{"formula": "amorphous Al2O3 with 7.2 F per nm²", "case": "reaction F* + HfCl4 → Cl* + HfFCl3 at a full inhibitor layer of (dimethylamino)trimethylsilane (bound by SiMe3(NMe2) → SiMe3(NMe2)*; 0.9 per nm²), 1.11 nm² cell", "xc": "r2SCAN+rVV10", "remark": "not checked against measurements; one patch of a glass that a learned potential made; the slab has a lower form", "adsorbed-product state energy with respect to the isolated reactants [eV]": -1.41, "overall reaction energy, separated reactants to separated products [eV]": 0.01}
{"formula": "bare TiC(100)", "case": "Mo(CO)6 adsorbed, 1.21 nm² cell", "xc": "r2SCAN+rVV10", "remark": "not checked against measurements", "non-dissociative adsorption energy (negative if bound) [eV]": -1.52}